We ran r2SCAN+rVV10 on an F atom (bonded to Xe, and to Ga of the surface) of intact adsorbed XeF2 on bare amorphous InGaZnO4 (coverage 0.86 per nm²) (remark: one small patch, and a learned potential made the glass; at best metastable, as a reacted form is lower) and found that its bond length F-Xe is 2.04 Å, its bond length F-Ga (to the surface) is 2.13 Å and its height above the adsorbate-free surface's top heavy atom is -0.5 Å.